{"formula": "Al3BN2P2", "sg": "P-4m2", "case": "neutral N vacancy, 64-atom cell, from the pure elements", "xc": "r²SCAN", "E_f [eV]": 5.5}
{"formula": "Pd3In", "sg": "Pm-3m", "case": "Cu substituting for Pd, 1 in 24", "xc": "GGA-PBEsol", "energy of substitution [eV]": 0.1}
{"formula": "calcium rhodium antimonide Ca2Rh2Sb", "sg": "C2/c", "xc": "PET-OMat-S (machine-learned potential)", "G_H [GPa]": 29.89, "Hill-averaged Young's modulus [GPa]": 78.55, "Poisson's ratio from the Hill-averaged bulk and shear moduli": 0.314, "longitudinal wave speed c_L in a polycrystal [km/s]": 4.279, "v_t (polycrystal) [km/s]": 2.227, "θ_D^el [K]": 262.9}
{"formula": "Y3Co intermetallic", "sg": "Pnma", "case": "(001) surface, 15.4-Å-thick slab", "xc": "MACE-MPA-0 (machine-learned potential)", "surface formation energy [J/m2]": 1.0}
{"formula": "TiW4CN4", "sg": "Amm2", "case": "neutral C vacancy, 50-atom cell", "xc": "r²SCAN", "average outward relaxation of the first-neighbor shell around the defect [angstrom]": 0.037, "largest displacement of a host atom [angstrom]": 0.048}
{"formula": "TlPS3(110)", "sg": "Immm", "case": "20.5-Å-thick slab", "xc": "HSE", "calculated VBM–CBM gap [eV]": 2.9}
{"formula": "potassium scandium thallium iodide K2ScTlI6", "sg": "R3", "case": "Te-for-I substitution (TeI) (site 2 of 2), 1 in every 24 substituted", "xc": "HSE", "a-axis length [angstrom]": 8.538, "cell parameter along the c axis [angstrom]": 21.94, "avg. dopant–NN distance [angstrom]": 2.870, "change in cell volume per atom [%]": 0.010}
{"formula": "Pt3TeSe3S2", "sg": "Cm", "xc": "r2SCAN+D3(BJ)", "electronic density of states near the Fermi level (within about 0.4 eV) [states/eV per atom]": 0.198, "Pt3TeS5–Pt3TeSe5 mixing energy (Cm endmembers as reference) [meV per atom]": 7.498}
{"formula": "InAu3 intermetallic", "sg": "Fm-3m", "xc": "r²SCAN", "formation energy per atom [eV atom⁻¹]": -0.1}
{"formula": "Ni4AuAl3 intermetallic", "sg": "P4/mmm", "case": "Zn-for-Al substitution (ZnAl) (site 1 of 3), 1 in every 12 substituted", "xc": "r²SCAN", "electronic density of states near the Fermi level (within about 0.4 eV) [states/eV per atom]": 0.457}
{"formula": "Cr2AsPS8", "sg": "Cm", "xc": "r2SCAN+rVV10", "average distance between P and its 4 nearest neighbours [angstrom]": 2.060, "average distance between As and its 4 nearest neighbours [angstrom]": 2.180}
{"formula": "ditantalum silicide", "sg": "I4/mcm", "observed": "a = 6.157 Å (tetragonal)", "xc": "r²SCAN", "a-axis length [angstrom]": 6.171, "cell parameter along the c axis [angstrom]": 5.045}
{"formula": "Sc3Pt2Ga3", "sg": "P-62m", "case": "(10-10) surface, 6.1 Å film", "xc": "GGA-PBEsol", "surface formation energy [J/m2]": 1.7}
{"formula": "nickel polonide", "sg": "P63/mmc", "xc": "r²SCAN", "electronic density of states near the Fermi level (within about 0.2 eV) [states/eV per atom]": 0.559, "average electron speed at the Fermi level [10⁵ m/s]": 5.669}
{"formula": "Ga2S2Te", "sg": "R-3m", "case": "sheet, 1 layer", "xc": "HSE06+D3(BJ)", "electronic density of states near the Fermi level (within about 0.2 eV) [states/eV per atom]": 0.185}
{"formula": "CoNi2AgAl4 intermetallic", "sg": "P4/mmm", "case": "neutral Ni on the Ag site (NiAg), 32-atom supercell", "xc": "GGA-PBEsol", "electronic density of states near the Fermi level (within about 0.4 eV) [states/eV per atom]": 0.489, "spin polarization near the Fermi level [%]": -5.55, "highest spin moment of any atom [μ_B]": 0.415}